First-principles data

Q: What does DFT (PBEsol) give for TeSO₄ (Ima2)?
A: The atomic volume is 14.9 Å³ per atom.

Q: What does HSE06 hybrid DFT give for Ti₂W₃C₂N₃ (P-6m2)?
A: The theoretical band gap Eg is 0.00 eV.

Q: What does BEEF-vdW give for ordered HfSn₀.₅Si₀.₅O₄ (Cmm2)?
A: The E_form is -2.76 eV atom⁻¹.

Q: What does SCAN0 give for ordered Mg₀.₁₂₅Cd₀.₂₅Zn₀.₆₂₅S (P3m1) (on the lattice of MgCd2Zn5Se8)?
A: The theoretical smallest direct gap is 3.263 eV.

Q: What does DFT (PBEsol) give for InGa₅P₃As₃ (P3m1)?
A: The lowest ω_opt(Γ) (< 0 if imaginary) is 35.63 1/cm.

Task: estimate the r2SCAN+rVV10 result for CoRu₃Pd₄Si₄ (I-42m).
Answer: atomic volume 14.0 Å³ per atom

Task: estimate the r2SCAN+SOC result for Cu2HgSnSe3Te (Cm).
Answer: atomic volume 26.0 Å³ per atom

Task: estimate the HSE06+BSE result for YScO₄ (Cm).
Answer: lowest direct exciton binding energy 1.071 eV, first bright exciton energy EX 4.421 eV and refractive index at 589 nm including excitonic effects 2.119

Task: estimate the PBE0-1/3 result for ZnSnO3 (R3c) (on the lattice of CdSnO3).
Answer: theoretical smallest direct gap 3.863 eV
As measured, unstrained ZnSnO3 (R3c) has a band gap of 3.4 eV.

Task: estimate the DFT-LDA result for Ta6C3N (R3).
Answer: theoretical band gap Eg 0.00 eV

Q: What does r2SCAN meta-GGA give for PdNi₃Si₄ (Amm2) (-2% biaxial strain in the (100) plane)?
A: The atomic volume is 11.9 Å³ per atom.

Q: What does HSE06 hybrid DFT give for LaNi₄In (F-43m)?
A: The E_form is -0.26 eV atom⁻¹.

Task: estimate the r2SCAN meta-GGA result for AuBiIn (F-43m) (remark: without LO-TO splitting).
Answer: highest phonon wavenumber at q = 0 (without LO–TO splitting) 93 1/cm

Q: What does r2SCAN meta-GGA give for KAgTe (P4/nmm)?
A: The electron band mass is 0.17 mₑ.

Q: What does HISS give for β-Mg2P2O7 (C2/m)?
A: The theoretical band gap Eg is 8.75 eV.

Q: What does r2SCAN+SOC give for Cd₃PbSTe₃ (P3m1)?
A: The atomic volume is 35.0 Å³ per atom.